Simulation summary

Formula & Space group & Theory & Result \\
\hline
AgCuTiTe3 & C2/m & r2SCAN+rVV10 & elastic constant C$_{44}$ 33.1 GPa; elastic constant C$_{55}$ 22.8 GPa; elastic constant C$_{66}$ 11.1 GPa; elastic constant C$_{15}$ 10.2 GPa; elastic constant C$_{25}$ 8.1 GPa; elastic constant C$_{35}$ 8.2 GPa \\
cubic Cu$_6$SnY$_{12}$ & Im$\bar{3}$, No. 204 & DFT (r2SCAN) & elastic constant C$_{11}$ 88.7 GPa; elastic constant C$_{12}$ 41.4 GPa; elastic constant C$_{44}$ 30.9 GPa \\
monoclinic Al$_3$Mg$_2$Pt$_2$ & C2/m, No. 12 & DFT (r2SCAN) & elastic constant C$_{46}$ 4.0 GPa \\
monoclinic Ag$_2$F$_8$Ir & C2/m, No. 12 & r2SCAN+rVV10 & elastic constant C$_{11}$ 83.1 GPa; elastic constant C$_{12}$ 4.3 GPa; elastic constant C$_{13}$ 34.6 GPa; elastic constant C$_{22}$ 72.3 GPa; elastic constant C$_{23}$ 12.1 GPa; elastic constant C$_{33}$ 111 GPa \\